DFT results

[rev-vdW-DF2] low-cristobalite SiO₂(101) (single-silanol coverage: 4.9 nm⁻²), band of the antisymmetric Mo-Cl stretch of Cl bonded to Mo (one mode per cell) at the reacting site after the step O-MoCl4* + AlMe3 → O-MoMeCl3* + AlMe2Cl (earlier: MoCl5 binds at O-H and loses Cl as HCl), 1.6 nm² supercell (remark: the product may have lower forms): mean length of the stretching bonds = 2.296 Å
[PBEsol] PtAl2 (space group Fm-3m), fluorite-type structure, under a constant hydrostatic pressure of 4 GPa, in tension along [111], other stresses relaxed, stress and strain counted from the hydrostatic state (remark: not checked against measurements; in r2SCAN an instability sets in before the peak): ideal tensile strength (first peak of the true stress) = 20.4 GPa, engineering tensile strain at the peak stress = 32.5 %
[ωB97M-V/SMD//B3LYP-D4] first transition state in the aqueous cleavage of the Si-N bond of SiF3-N(SiH3)2 (a cluster model of silicon nitride) by H2O2 (keeping its O-O bond), 3 further explicit waters, etchant at 1 mol/L, associative path; at this point: Si-O forms: Si-N Wiberg bond order (bond to the leaving group) = 0.81, intrinsic atomic orbital charge on the central Si = 2.01 e, intrinsic atomic orbital charge on the leaving N = -1.35 e, Si-O Wiberg bond order (forming bond) = 0.19
[RPBE//rev-vdW-DF2] dissociation of adsorbed (CH₃)₂NNH₂ into adsorbed CH₃N(CH₂)NH₂ and H on CH₂CHCH₂-precovered Ru(0001) (2.9 CH₂CHCH₂ per nm²), 1.02 nm² surface supercell (remark: the reactant is unbound in this method, so this means little): activation barrier from the adsorbed reactant = 0.96 eV
[r2SCAN+rVV10 on rev-vdW-DF2 geometries] Ge(111), with one H on each top Ge atom, ordered monolayer of the alkene C20H40 (Ge-H* + R-CH=CH2 → Ge-CH2CH2R*, R = octadecyl) (remark: not checked against measurements; a small difference, which magnifies errors): reaction energy per added molecule (on going from 3.61 to 4.81 per nm², negative if favourable) = -3.1 eV
[r2SCAN] amorphous In-Ga oxide (In:Ga = 1:2), O atom (bonded to 1 In and 2 Ga; 3.81 Å from the defect) at an O vacancy (charge +2; the missing O was bonded to 1 In and 2 Ga; nearest metals Ga at 2.0 Å, Ga at 2.1 Å, In at 2.2 Å, Ga at 3.3 Å and Ga at 3.5 Å) (remark: not checked against measurements; a learned potential made the glass; without the cell's charged background, about 0.2 eV higher per unit of positive charge; with the core hole its sign may differ): initial-state O 1s binding-energy shift (relative to its element's mean in the defect-free film) = 0.25 eV, initial-state O 1s binding-energy shift (relative to the same atom without the defect) = 0.46 eV
[r2SCAN] a-GaZnO (Ga:Zn = 2:1), Zn atom (bonded to 4 O; 3.72 Å from the defect) at an O vacancy with one H 3.0 Å away (charge -1; as H on metal; the missing O was bonded to 2 Ga and 2 Zn; the metals nearest to the vacant site are Ga at 1.1 Å, Ga at 1.7 Å, Zn at 2.5 Å, Ga at 3.2 Å and Zn at 3.4 Å) (remark: such values missed their lab check; a learned potential made the glass; metals trap two of the electrons; includes a lasting rearrangement of the glass): quadrupole coupling C_Q of ⁶⁷Zn = -24.1 MHz, field-gradient asymmetry η = 0.63
[ωB97M-V/SMD//B3LYP-D4] first transition state of Si-Ge bond breaking in the wet etching of SiGe by aqueous HF₂⁻ (cluster model SiF₃-Ge(SiH₃)₃), 3 further explicit waters, etchant at 1 mol/L, associative path; at this point: Si-F forms (remark: the vibrations don't confirm a saddle): Si-Ge Wiberg bond order (bond to the leaving group) = 0.92, intrinsic atomic orbital charge on the central Si = 1.70 e, intrinsic atomic orbital charge on the leaving Ge = -0.35 e, Si-F Wiberg bond order (forming bond) = 0.15
[r2SCAN ΔSCF on r2SCAN+rVV10 geometries] hydroxyl-covered anatase TiO₂(001) with a terminal OH density of 4.7 × 10¹⁴ cm⁻², Al atom (in C2H6Al; bonded to 2 C, and to 2 O of the surface) of the adsorbed product of the step O-H* + AlMe3 → O-AlMe2* + CH4, at a coverage of 0.78/nm² (remark: its lab check passed, but had no case like this; the real surface's full reconstruction is left out; its calibration, in a metal, may not carry over; the product may have lower forms): core-level Al 2p3/2 binding energy (from the vacuum level of the adsorbate-free surface, calibrated to one measured line) = 78.13 eV
[ωB97M-V//r2SCAN+rVV10] adsorbed HBr on a bare β-Si₃N₄ (101̄0) surface, coverage 0.76 per nm², reacted: split into Br (on Si) and H (on N), 1 Br-H bond opened (remark: not checked against measurements; other products may be lower): reactive adsorption energy from the gas (negative if exothermic) = -4.25 eV
[r2SCAN+rVV10] HfO₂:(Sr,W) in the polar Pca2₁ phase, on 3.12% and 3.12% of cation sites respectively, fully relaxed, single Hf₃₀SrWO₆₄ SQS: mean Born effective charge of Sr = 2.65 e, mean Born effective charge of Hf = 5.22 e, mean Born effective charge of W = 6.65 e, mean Born effective charge of O = -2.59 e
[r2SCAN] nickel silicide NiSi₂ (space group Fm3̄m, #225), migration of the gallium interstitial: Bader charge of Ga (in the lowest state) = 0.46 e, magnetic moment of Ga (in the lowest state) = 0 μB, relaxation volume (in the lowest state) = 19.8 Å³, shortest Ga-Ni distance (in the lowest state) = 2.39 Å, shortest Ga-Si distance (in the lowest state) = 2.54 Å